- H2O2(ads) on Cl-precovered Rh(111) with an Cl areal density of 6.0 × 10^14 cm⁻², cell cross-section 1.01 nm^2: rev-vdW-DF2 (remark: an adsorbed state may be short-lived) smallest bond length between O of the adsorbate and Rh of the surface 2.18 Å, max. O-H bond length (adsorbate) 0.99 Å, d_O–O of the adsorbed species 1.49 Å